Na3Ni(CO3)(PO4) (P2_1/m)
functional: r2SCAN+U
vib. free energy (50 K): 85 meV/atom
vib. free energy (100 K): 83 meV/atom
vib. free energy (200 K): 74 meV/atom
vib. free energy (298 K): 58 meV/atom
vib. free energy (600 K): -25 meV/atom
vib. free energy (1000 K): -188 meV/atom

Li2B6O9F2 (Cc)
functional: r2SCAN
vib. free energy (50 K): 118 meV/atom
vib. free energy (100 K): 117 meV/atom
vib. free energy (200 K): 111 meV/atom
vib. free energy (298 K): 100 meV/atom
vib. free energy (600 K): 39 meV/atom
vib. free energy (1000 K): -89 meV/atom

B2 ScPt
functional: r2SCAN
vib. free energy (50 K): 22 meV/atom
vib. free energy (100 K): 14 meV/atom
vib. free energy (200 K): -16 meV/atom
vib. free energy (298 K): -56 meV/atom
vib. free energy (600 K): -225 meV/atom
vib. free energy (1000 K): -507 meV/atom

Y3O2(SeO3)2Cl (Pnma)
functional: r2SCAN
vib. free energy (50 K): 62 meV/atom
vib. free energy (100 K): 60 meV/atom
vib. free energy (200 K): 48 meV/atom
vib. free energy (298 K): 29 meV/atom
vib. free energy (600 K): -66 meV/atom
vib. free energy (1000 K): -248 meV/atom

SnTa3S6 (P63/mcm)
functional: r2SCAN
vib. free energy (50 K): 43 meV/atom
vib. free energy (100 K): 40 meV/atom
vib. free energy (200 K): 25 meV/atom
vib. free energy (298 K): 1 meV/atom
vib. free energy (600 K): -114 meV/atom
vib. free energy (1000 K): -324 meV/atom

NdTl (Pm-3m)
functional: r2SCAN
vib. free energy (50 K): 11 meV/atom
vib. free energy (100 K): 0.0 meV/atom
vib. free energy (200 K): -38 meV/atom
vib. free energy (298 K): -88 meV/atom
vib. free energy (600 K): -287 meV/atom
vib. free energy (1000 K): -610 meV/atom

In2Cr3F8 (P-1)
functional: r2SCAN+U+rVV10
vib. free energy (50 K): 43 meV/atom
vib. free energy (100 K): 39 meV/atom
vib. free energy (200 K): 21 meV/atom
vib. free energy (298 K): -6 meV/atom
vib. free energy (600 K): -129 meV/atom
vib. free energy (1000 K): -349 meV/atom

kesterite-type Ag2ZnGeS4
functional: r2SCAN
vib. free energy (50 K): 34 meV/atom
vib. free energy (100 K): 29 meV/atom
vib. free energy (200 K): 8 meV/atom
vib. free energy (298 K): -24 meV/atom
vib. free energy (600 K): -162 meV/atom
vib. free energy (1000 K): -404 meV/atom

Zn2InGaO5 (P6_3/mmc)
functional: r2SCAN
vib. free energy (50 K): 63 meV/atom
vib. free energy (100 K): 61 meV/atom
vib. free energy (200 K): 52 meV/atom
vib. free energy (298 K): 35 meV/atom
vib. free energy (600 K): -53 meV/atom
vib. free energy (1000 K): -227 meV/atom

KNd2NbO6 (C2/m)
functional: r2SCAN
vib. free energy (50 K): 58 meV/atom
vib. free energy (100 K): 56 meV/atom
vib. free energy (200 K): 45 meV/atom
vib. free energy (298 K): 26 meV/atom
vib. free energy (600 K): -70 meV/atom
vib. free energy (1000 K): -254 meV/atom

AlCl3 (C2/m)
functional: r2SCAN+rVV10
vib. free energy (50 K): 43 meV/atom
vib. free energy (100 K): 40 meV/atom
vib. free energy (200 K): 27 meV/atom
vib. free energy (298 K): 3 meV/atom
vib. free energy (600 K): -109 meV/atom
vib. free energy (1000 K): -317 meV/atom

LaIrIn5 (P4/mmm)
functional: r2SCAN
vib. free energy (50 K): 19 meV/atom
vib. free energy (100 K): 12 meV/atom
vib. free energy (200 K): -16 meV/atom
vib. free energy (298 K): -56 meV/atom
vib. free energy (600 K): -222 meV/atom
vib. free energy (1000 K): -502 meV/atom

AgInSnSe4 (I-4)
functional: r2SCAN+rVV10
vib. free energy (50 K): 23 meV/atom
vib. free energy (100 K): 16 meV/atom
vib. free energy (200 K): -11 meV/atom
vib. free energy (298 K): -50 meV/atom
vib. free energy (600 K): -211 meV/atom
vib. free energy (1000 K): -485 meV/atom

K2Bi8Se13 (C2/m)
functional: r2SCAN+rVV10
vib. free energy (50 K): 18 meV/atom
vib. free energy (100 K): 10 meV/atom
vib. free energy (200 K): -20 meV/atom
vib. free energy (298 K): -61 meV/atom
vib. free energy (600 K): -234 meV/atom
vib. free energy (1000 K): -522 meV/atom

Mg2FeH6 (Fm-3m)
functional: r2SCAN
vib. free energy (50 K): 158 meV/atom
vib. free energy (100 K): 157 meV/atom
vib. free energy (200 K): 153 meV/atom
vib. free energy (298 K): 144 meV/atom
vib. free energy (600 K): 95 meV/atom
vib. free energy (1000 K): -12 meV/atom

kesterite AgCuZnSnSe4
functional: r2SCAN+rVV10
vib. free energy (50 K): 24 meV/atom
vib. free energy (100 K): 18 meV/atom
vib. free energy (200 K): -8 meV/atom
vib. free energy (298 K): -44 meV/atom
vib. free energy (600 K): -200 meV/atom
vib. free energy (1000 K): -467 meV/atom